First-principles data

Compound & Symmetry & Case & experiment & Functional & Remark & Result \\
\hline
CaZrO3 & Cmcm & (010) surface, 10.3 Å film & - & r²SCAN & - & theoretical band gap 2.25 eV \\
Mg$_8$ScPt$_6$ & #148 & (11$\bar{2}$0) surface plane, 7.7 Å film & - & GGA-PBEsol & - & E$_{vac}$ − E$_F$ 4.03 eV \\
RuSnSe & - & (010)-oriented slab, about 9 Å thick (on the ordered crystal's own axes), with Te for the outermost Se & - & MS1 & - & DOS within ~0.2 eV of E$_F$ 0.599 states/eV per atom \\
ordered Mg$_{0.5}$Zn$_{1.5}$VO$_4$ & #166 & - & - & r²SCAN & - & atomic volume 10.5 Å3/atom \\
Ir$_2$Al$_3$ & #164 & neutral Al$_{\mathrm{i}}$, 45-atom cell, Al-rich & - & optB88-vdW & doubtful: it includes the strain energy of another functional's geometry & defect formation energy -0.73 eV \\
BaCuAs & P213 & - & - & r²SCAN & - & theoretical lowest direct band-gap energy E$_{dir}$ 1.241 eV \\
Ta$_2$Nb$_4$CN$_5$ & #187 & neutral N$_{\mathrm{i}}$, 48-atom cell, from the pure elements & - & r²SCAN & - & defect formation energy 2.60 eV \\
body-centered cubic Ta & - & - & refractive index = 2.05 (at 579 nm) & MN12-L & - & reflectance R at λ = 589 nm 43.85 %; real refractive index (589 nm) 1.781; imaginary refractive index (589 nm) 2.226; real refractive index (193 nm) 1.222; imaginary refractive index (193 nm) 3.401 \\
CrIr3 & Pm-3m & Ta substituting for Ir, 1 in 24 & - & r²SCAN & - & energy of substitution -0.45 eV \\
ordered Mg$_{0.25}$Cd$_{0.75}$O & #65 & - & - & SevenNet-0 (machine-learned potential) & - & formation energy -1.42 eV atom⁻¹ \\
Mg$_3$WO$_6$ & #14 & vanadium-for-W substitution, 1 in 4 & - & TASK & - & total spin magnetic moment of the cell 0.984 μ_B; maximum local spin moment 0.233 μ_B \\
LaFAt$_2$ & #160 & 2D sheet, 1 layer & - & r2SCAN+D3(BJ) & - & formation energy -2.68 eV atom⁻¹ \\
In5P2As2Sb & Cm & (010) surface, 8.6 Å film & - & r²SCAN & - & ionization potential (IP) 5.17 eV \\
AgGa$_2$AsSe$_2$ & #119 & - & - & GGA-PBEsol & - & theoretical energy of the lowest unoccupied state relative to the highest occupied state 0.000 eV \\
La$_2$PtSi$_2$ & #12 & neutral V$_{\mathrm{Si}}$ (9-fold site), 30-atom cell & - & r²SCAN & - & maximum host-atom displacement 0.260 Å \\
Hf2SnS5Se & Cm & sheet, 2 layers & - & mTASK & - & ionization potential (IP) 6.67 eV \\
Y$_5$ZrN$_6$ & #12 & (010) surface plane, 5.1 Å film & - & r2SCAN+SOC & doubtful: it includes the strain energy of another functional's geometry & specific surface energy 2.50 J/m² \\
Rh4Co & R-3m & (10-11) surface, 9.2 Å film & - & r²SCAN & - & theoretical band gap 0.00 eV \\
Re3S3Se2Te & Cm & - & - & LDA & doubtful: it includes the strain energy of another functional's geometry & formation energy -0.27 eV atom⁻¹ \\
Hf$_2$NiZnN & #129 & (101) surface plane, 13.0 Å film & - & r²SCAN & - & DOS within ~0.2 eV of E$_F$ 0.522 states/eV per atom \\
WOF$_3$ & #63 & 2D sheet, 1 layer & - & r2SCAN+rVV10 & - & E$_{vac}$ − E$_F$ 5.54 eV \\
ScTiNi & #62 & (001) surface plane, 3.7 Å film & - & PET-OMat-S (machine-learned potential) & - & specific surface energy 1.44 J/m² \\
Ti2ZnN & Cmcm & (001) surface, 8.3 Å film & - & rVV10 & doubtful: it includes the strain energy of another functional's geometry & specific surface energy 1.82 J/m² \\
Mg3RuPd2InGe2 & Amm2 & - & - & HISS & - & atomic volume 16.7 Å3/atom \\
Fr$_3$MnO$_4$ & #44 & N$_{\mathrm{O}}$ (6-fold site), 1 in 16 & - & N12 & - & total spin magnetic moment of the cell 7 μ_B; maximum local spin moment 1.507 μ_B \\
MgLa2GeO6 & R-3 & Al substituting for Ge, 1 in 4 & - & DD-RSH-CAM & - & theoretical energy of the lowest unoccupied state relative to the highest occupied state 0.000 eV; total spin magnetic moment of the cell 1 μ_B; maximum local spin moment 0.103 μ_B \\
NbRuCo & #194 & (11$\bar{2}$0) surface plane, 8.4 Å film & - & HSE & doubtful: it includes the strain energy of another functional's geometry & specific surface energy 2.82 J/m² \\
MnFe$_3$Co$_2$ & #65 & (010) surface plane, 11.9 Å film & - & GGA-PBEsol & - & net magnetic moment μ 2.12 μB per atom \\
IrPdSi$_2$ & #26 & (110) surface plane, 9.0 Å film & - & HSEsol & - & DOS within ~0.2 eV of E$_F$ 0.299 states/eV per atom \\
ordered In$_{0.25}$Ga$_{0.75}$Te$_{0.25}$Se$_{0.75}$ & #156 & Sb$_{\mathrm{Se}}$ (site 2 of 3), 1 in 12 & - & r2SCAN+D3(BJ) & doubtful: the moment doesn't fit the electron count, so bands are partly filled on this k-mesh & total spin magnetic moment of the cell 0.556 μ_B; maximum local spin moment 0.054 μ_B \\
M'-YbTaO$_4$ & - & (010) surface plane, 10.7 Å film & - & HSE & 4f levels left out & ionization potential (IP) 8.85 eV \\
Hf$_3$Se$_2$ & #139 & 2D sheet, 1 layer & - & r2SCAN+D3(BJ) & - & cleaving energy 0.62 J/m² \\